{"compound": "fragmentation of a free ScI molecule into atomic scandium and the I⁻ anion upon electron capture", "method": "PBE0-D3(BJ)//ωB97X-D3(BJ)", "remark": "not checked against measurements; a ground state's spin is unsure", "thermochemical threshold energy at 0 K [eV]": 0.34}
{"compound": "gas-phase EI fragmentation SnH₃Cl + e⁻ → [SnH₃]⁺ + Cl + 2e⁻", "method": "PBE0-D3(BJ)//ωB97X-D3(BJ)", "remark": "not checked against measurements", "thermochemical threshold energy at 0 K [eV]": 11.55}
{"compound": "gas-phase dissociative ionization e⁻ + Si(OMe) → Si + OCH3⁺ (rearranged) + 2 e⁻", "method": "CCSD(T)//ωB97X-D3(BJ)", "remark": "not checked against measurements", "thermochemical threshold energy at 0 K [eV]": 11.69}
{"compound": "gas-phase DEA reaction RuCl(CO)₃ + e⁻ → Ru(CO)₃ + Cl⁻", "method": "B2GP-PLYP-D3(BJ)//ωB97X-D3(BJ)", "remark": "not checked against measurements", "thermochemical threshold energy at 0 K [eV]": -0.27}
{"compound": "gas-phase DEA reaction AsClBr₂ + e⁻ → AsClBr + Br⁻", "method": "PBE0-D3(BJ)//ωB97X-D3(BJ)", "remark": "not checked against measurements", "thermochemical threshold energy at 0 K [eV]": -0.67}
{"compound": "gas-phase dissociative ionization e⁻ + Hf(NMe2)(OMe) → Hf(OMe) + NMe2⁺ + 2 e⁻", "method": "ωB97M-V//ωB97X-D3(BJ)", "remark": "not checked against measurements; a ground state's spin is unsure; the ion is taken intact, though it has a lower isomer", "thermochemical threshold energy at 0 K [eV]": 12.63}
{"compound": "gas-phase dissociative ionization e⁻ + GaH3(thf) → GaH3⁺ (as loosely held pieces) + THF + 2 e⁻", "system": "thf: tetrahydrofuran", "method": "PBE0-D3(BJ)//ωB97X-D3(BJ)", "remark": "not checked against measurements", "thermochemical threshold energy at 0 K [eV]": 10.77}
{"compound": "reaction AlI₃(g) + e⁻ → AlI₂⁻(g) + I(g)", "method": "CCSD(T)//ωB97X-D3(BJ)", "remark": "not checked against measurements", "thermochemical threshold energy at 0 K [eV]": 0.65}
{"compound": "reaction RhH(OAc)₂(g) + e⁻ → Rh(OAc)₂⁻(g) + H(g)", "method": "r2SCAN-D4//ωB97X-D3(BJ)", "remark": "not checked against measurements", "thermochemical threshold energy at 0 K [eV]": 1.20}
{"compound": "polar dissociation of an isolated RuHF₂ molecule to RuHF⁺ and F⁻ by electron impact", "method": "r2SCAN-D4//ωB97X-D3(BJ)", "remark": "not checked against measurements", "thermochemical threshold energy at 0 K [eV]": 10.59}
{"compound": "gas-phase DEA reaction SiHF₃ + e⁻ → SiHF₂ + F⁻", "method": "ωB97M-V//ωB97X-D3(BJ)", "remark": "not checked against measurements", "thermochemical threshold energy at 0 K [eV]": 3.66}
{"compound": "gas-phase DEA reaction NbF₅(AsH₃) + e⁻ → NbF₄(AsH₃) + F⁻", "method": "r2SCAN-D4//ωB97X-D3(BJ)", "remark": "not checked against measurements", "thermochemical threshold energy at 0 K [eV]": 2.27}
{"compound": "gas-phase ion-pair formation e⁻ + Si(OtBu)3 → Si(OtBu)2⁺ + OtBu⁻ + e⁻", "method": "ωB97M-V//ωB97X-D3(BJ)", "remark": "not checked against measurements", "thermochemical threshold energy at 0 K [eV]": 8.99}
{"compound": "electron-impact cracking of Be(OH)₂ gas to Be(OH)⁺ + OH + 2e⁻", "method": "CCSD(T)//ωB97X-D3(BJ)", "remark": "not checked against measurements", "thermochemical threshold energy at 0 K [eV]": 14.18}
{"compound": "gas-phase dissociative electron attachment e⁻ + tBuOH → (CH3)2COH⁻ + CH3", "system": "parent molecule: tert-butanol", "method": "PBE0-D3(BJ)//ωB97X-D3(BJ)", "remark": "not checked against measurements", "thermochemical threshold energy at 0 K [eV]": 3.64}
{"compound": "the gas-phase dissociative electron attachment e⁻ + PHMe → PH + CH3⁻", "method": "ωB97M-V//ωB97X-D3(BJ)", "remark": "not checked against measurements", "thermochemical threshold energy at 0 K [eV]": 2.87}
{"compound": "reaction IrOBr₃(g) + e⁻ → IrOBr₂⁻(g) + Br(g)", "method": "CCSD(T)//ωB97X-D3(BJ)", "remark": "not checked against measurements; some of this molecule's thresholds have a large triples correction", "thermochemical threshold energy at 0 K [eV]": -1.08}
{"compound": "gas-phase dissociative ionization e⁻ + HfCp2(OMe)2 → HfCp(OMe)2 + Cp⁺ + 2 e⁻", "method": "ωB97M-V//ωB97X-D3(BJ)", "remark": "not checked against measurements", "thermochemical threshold energy at 0 K [eV]": 12.05}
{"compound": "gas-phase dissociative ionization e⁻ + NiPr2 → NiPr⁺ (rearranged) + iPr + 2 e⁻", "system": "parent molecule: diisopropylaminyl radical", "method": "r2SCAN-D4//ωB97X-D3(BJ)", "remark": "not checked against measurements", "thermochemical threshold energy at 0 K [eV]": 9.16}
{"compound": "gas-phase reaction e + ZrHF₂ → ZrF₂ + H⁺ + 2e", "method": "PBE0-D3(BJ)//ωB97X-D3(BJ)", "remark": "not checked against measurements; a ground state's spin is unsure", "thermochemical threshold energy at 0 K [eV]": 16.72}
{"compound": "gas-phase reaction e + SiH₂I → SiHI + H⁺ + 2e", "method": "r2SCAN-D4//ωB97X-D3(BJ)", "remark": "not checked against measurements", "thermochemical threshold energy at 0 K [eV]": 16.33}
{"compound": "gas-phase EI fragmentation BCl(NH₂) + e⁻ → [B(NH₂)]⁺ + Cl + 2e⁻", "method": "CCSD(T)//ωB97X-D3(BJ)", "remark": "not checked against measurements", "thermochemical threshold energy at 0 K [eV]": 12.67}
{"compound": "gas-phase dissociative electron attachment e⁻ + Zr(NMe2)2(OH) → Zr(NMe2)2⁻ + OH", "method": "B2GP-PLYP-D3(BJ)//ωB97X-D3(BJ)", "remark": "not checked against measurements; spin-contaminated", "thermochemical threshold energy at 0 K [eV]": 5.35}
{"compound": "reaction WF₅(NH₂)(g) + e⁻ → WF₄(NH₂)⁻(g) + F(g)", "method": "B2GP-PLYP-D3(BJ)//ωB97X-D3(BJ)", "remark": "not checked against measurements", "thermochemical threshold energy at 0 K [eV]": 2.97}